Simulation summary

Task: estimate the HSE06 on r²SCAN geometries result for an In atom (neighbours O at 2.03, 2.11, 2.13 and 2.18 Å; nearest metal In at 3.23 Å; 2.34 Å from the defect) at an O vacancy (charge +1; the missing O was bonded to 3 In; nearest metals In at 2.0 Å, In at 2.0 Å, In at 2.3 Å, Zn at 3.4 Å and Zn at 3.5 Å) in amorphous In-Zn oxide (In:Zn = 5:1) (remark: a learned potential made the glass; it may ionize in a larger cell; this form is never the stable one in HSE06).
Answer: s-projected atomic spin population (PAW sphere) 0.016 electrons, atomic p spin population (PAW sphere) 0.004 electrons and on-site d spin population (PAW sphere) 0.004 electrons

Q: What does r2SCAN give for Cr on Hf's site in monoclinic HfO2 (space group P21/c) (net spin 2 μB at charge 0 and 3 μB at charge -1) (remark: such values missed their lab check)?
A: The emission bandwidth at 0 K for electron capture by a center of charge 0 is 0.58 eV.

Q: What does r²SCAN+rVV10 give for a free-standing (10-10) film of 12 cation layers cut from α (corundum, R-3c) Al2O3 (indexed on a 4.8 × 4.8 × 13.0 Å cell, with 2 NH3 taken up on each face per 62 Å² cell) (remark: not checked against measurements)?
A: The mean cation–OH bond distance for 2-fold coordinated OH at the surface is 1.87 Å and the ⟨q_Bader⟩ of μ_2-OH at the surface is -0.86 e.

Q: What does B2GP-PLYP-D3(BJ)//ωB97X-D3(BJ) give for the splitting of a free MoO2Br molecule into neutral MoOBr and O fragments (remark: not checked against measurements)?
A: The 0 K bond dissociation energy is 6.50 eV.

Q: What does a collision-limit estimate on r²SCAN-D4//PBE0-D3(BJ) with Lindemann falloff give for the gas-phase reaction AlH2Br → AlH2 + Br (remark: not checked against measurements)?
A: The log₁₀ kub (s⁻¹), upper bound at T = 300 °C and p(N2) = 100 Pa is -26.2.

Task: estimate the transition-state theory on rev-vdW-DF2//r²SCAN+rVV10 result for the reaction [C4H12NSi]* + MoCp2H2 → H* + [C4H12NSi]MoH(C5H5)2* (MoCp2H2 = bis(cyclopentadienyl)dihydridomolybdenum) at a full inhibitor layer of bis(dimethylamino)dimethylsilane (bound by SiMe2(NMe2)2 → SiC4H12N* + C2H6N*; 1.3 per nm²) on bare tungsten(110) (surface cell area 1.48 nm², p = 10 Pa) (remark: not checked against measurements; from a constrained structure, not a true saddle; with estimated vibrations).
Answer: base-10 logarithm of the unimolecular rate constant from the adsorbed state in s⁻¹ at 250 °C -13.3

Task: estimate the r²SCAN+rVV10 on rescaled rev-vdW-DF2 geometries result for rhodium incorporated at one Si lattice site 3.1 Å beneath the Si-terminated (111) surface of TiSi2 (C54) (axes chosen so that a < b < c) (remark: the same calculation in rev-vdW-DF2 missed its lab check on pure metals; the clean surface is partly reconstructed).
Answer: substitutional formation energy E_form (Rh supplied by solid rhodium, Si removed to solid silicon) 0.14 eV and segregation energy relative to the equivalent site 4.4 Å below the surface (negative if this site is favored) -0.34 eV

Task: estimate the PBEsol result for the fcc Rh(111)/B (12.4 atoms/nm²)/fcc Rh(111) interface (layers listed bottom-up, with close-packed rows aligned and the two leads in twin orientation) (remark: the same calculation in r2SCAN missed its lab check; an idealized interface).
Answer: work of separation along the weakest cleavage plane 4.45 J/m2

Q: What does r2SCAN give for Si vacancy in CaSi (space group Cmcm) (remark: not checked against measurements; uses lower magnetic states in which it wasn't relaxed)?
A: The activation volume of migration along the c axis is -4.1 Å^3, the attempt frequency ν* along the c axis (Vineyard) is 11 THz and the magnitude of the imaginary frequency at the saddle point along c is 4.8 THz.

Task: estimate the G0W0@r²SCAN + r²SCAN relaxation energies result for interstitial Mo in BN (space group F-43m) (remark: a lower state may be missing; not converged with the cell's size; less sure for a partly filled d or f shell; the host's gap may be too narrow; not checked against measurements).
Answer: (+/0) thermodynamic transition level above the valence band edge 2.67 eV

Task: estimate the harmonic transition-state theory on RPBE//rev-vdW-DF2 result for CH2N* → HCN* + H* on the Al-terminated Al3Ti(110) surface.
Answer: log10 k_fwd (s⁻¹) at 200 °C -0.2, log10 k_fwd (s⁻¹) at 300 °C 2.1, log10 k_fwd (s⁻¹) at 400 °C 3.7 and log10 of the reverse reaction rate per site in s⁻¹ at unit coverages and 300 °C 8.7

Q: What does r²SCAN+rVV10 give for a C atom (bonded to 3 H and Al; one of 2 alike) of intact adsorbed AlMe2Cl on OH-terminated amorphous SiO2 (4.1 OH nm⁻²) (adsorbate coverage of 0.69 per nm²) (remark: one small patch, and a learned potential made the glass; the surface is metastable, as it has a lower form)?
A: The carbon–hydrogen bond length is 1.09 Å, the carbon–aluminum bond length is 1.94 Å and the vertical offset Δz from the highest non-H atom of the pre-adsorption surface is 2.8 Å.

Q: What does PBEsol + Boltzmann transport with a constant mean free path give for TiZrAs (space group I4/mmm, #139) (r2SCAN-relaxed structure) (remark: the same calculation in r2SCAN missed its lab check; so anisotropic that a polycrystal's value can lie far from the mean)?
A: The ordinary RH at 295 K (H ∥ a, low-field limit, negative if electron-like) is 6.74 ×10⁻¹⁰ m³/C, the low-field ordinary Hall coeff. (295 K, B ∥ c, n-type negative) is 0.890 ×10⁻¹⁰ m³/C and the direction-averaged initial slope dρ_H/dB of the ordinary Hall resistivity at 295 K (negative if electron-like) is 4.79 ×10⁻¹⁰ m³/C.

Task: estimate the r²SCAN with semicore states result for an O atom (bonded to 3 In at 1.97 to 2.16 Å) in amorphous In-Ga-Zn-O (In:Ga:Zn = 4:2:3) (defect-free, melt-quenched sample 5) (remark: such values missed their lab check; a learned potential made the glass).
Answer: C_Q (e²qQ/h) of ¹⁷O -4.05 MHz

Q: What does transition-state theory on r²SCAN+rVV10 give for H2O adsorbed on a full inhibitor layer of aniline (bound by aniline → C6H6N* + ½ H2; 2.6 per nm²) on bare Mo(110) (1.54 nm² cell, gas at 10 Pa) (remark: this method missed its lab check on layers' densities and losses)?
A: The log10 of the equilibrium fractional coverage by the intact molecule at 250 °C, ignoring reactions is -7.5.

Task: estimate the B3LYP-D4/C-PCM result for the third intermediate in the aqueous cleavage of the Ge-O bond of GeCl3-OGeH3 (a cluster model of GeO2) by acid hydrolysis with H3O⁺ (3 further explicit waters, etchant at 1 mol/L, associative path; at this point: adduct).
Answer: r(Ge–O_leaving) 1.994 Å

Q: What does r2SCAN give for a Ga atom (bonded to 4 O; 3.81 Å from the defect) at an O vacancy holding one H (charge +1; as H on metal; the missing O was bonded to 3 Ga; nearest metals Ga at 1.7 Å, Ga at 1.8 Å, Ga at 2.4 Å, Ga at 3.0 Å and Ga at 3.1 Å) in Ga2O3 in the amorphous phase (remark: not checked against measurements; a learned potential made the glass; includes a lasting rearrangement of the glass; without the cell's charged background, about 0.2 eV higher per unit of positive charge; with the core hole its sign may differ)?
A: The Ga 1s binding energy shift in the initial-state approximation, relative to the Ga mean in the pristine film is 0.00 eV and the initial-state contribution to the Ga 1s binding energy shift, referenced to the same atom with no defect present is 0.14 eV.

Task: estimate the HSE06 on r²SCAN geometries result for a Zn atom (bonded to 4 O; 3.34 Å from the defect) at an O vacancy holding one H (charge +1; as H on metal; the missing O was bonded to 2 In, 1 Ga and 1 Zn; nearest metals Ga at 2.0 Å, In at 2.3 Å, Zn at 2.3 Å, In at 2.4 Å and Zn at 3.3 Å) in amorphous InGaZnO4 (remark: such values missed their lab check; a learned potential made the glass).
Answer: ⁶⁷Zn quadrupolar coupling constant C_Q -24.6 MHz

Q: What does transition-state theory on optB88-vdW//r²SCAN+rVV10 give for the reaction MoO2Cl* + H2 → MoHO2* + HCl on amorphous WO3 with 4.1 OH per nm² (a model of tungsten's native oxide), carrying the product of O-H* + MoO2Cl2 → O-MoO2Cl* + HCl (1.46 nm² cell, gas at 10 Pa) (remark: not checked against measurements; a lower path may exist; one patch of a glass that a learned potential made; the precursor's own reaction is doubtful)?
A: The kB T² d ln k/dT for the reaction from the adsorbed state at 250 °C is 1.32 eV, the base-10 logarithm of the unimolecular rate constant from the adsorbed state in s⁻¹ at 250 °C is -3.4, the log10 of the reverse rate constant in s⁻¹ at 250 °C is 9.1 and the log10 of the reactive sticking coefficient at 250 °C is -15.6.

Q: What does TASK give for a near-interface O vacancy with 2 N substituted for 2 O beside it, for amorphous Al2O3 on amorphous InGa3Zn2O8 (0.3 Å into the a-InGa3Zn2O8 from interface 1) (remark: one site in one model; a metastable level in HSE06; the same calculation in HSE06 missed its lab check)?
A: The Fermi level above the amorphous InGa3Zn2O8 VBM at which charge states +1 and 0 have equal formation energy is 1.09 eV and the Fermi level above the amorphous InGa3Zn2O8 VBM at which charge states -1 and -2 have equal formation energy is 2.34 eV.

Q: What does RPBE on r²SCAN geometries give for aluminum diffusing by the vacancy mechanism in TiRu (space group Pm-3m, #221) (at a Ru lattice site with a paired Ru vacancy, rich limits bounded by the pure elements or by spontaneously forming vacancies, no competing compounds included) (remark: the same calculation in r2SCAN missed its lab check; a structure wasn't relaxed in its final electronic state; an upper bound; diffusion in real samples may be far faster)?
A: The activation energy for diffusion including vacancy formation in the ruthenium-rich limit is 6.45 eV and the activation energy for diffusion including vacancy formation in the titanium-rich limit is 4.96 eV.

Q: What does RPBE//r²SCAN+rVV10 give for the removal of one surface atom as Ir(g) on Br-covered Ir(111) at a coverage of 1.3 Br atoms/nm², starting from the clean surface (cell area 0.76 nm²) (remark: not checked against measurements; an upper bound)?
A: The removal energy at the easiest site found, with any ligands taken from the surface is 7.60 eV.

Task: estimate the B2GP-PLYP-D3(BJ)//ωB97X-D3(BJ) result for the process POF(g) + e⁻ → PF(g) + O⁺(g) + 2e⁻ (remark: not checked against measurements).
Answer: thermochemical threshold at 0 K 20.57 eV

Q: What does HSE06 give for free-standing monolayer InSe (remark: such values missed their lab check)?
A: The valence band maximum vs. vacuum is -6.43 eV.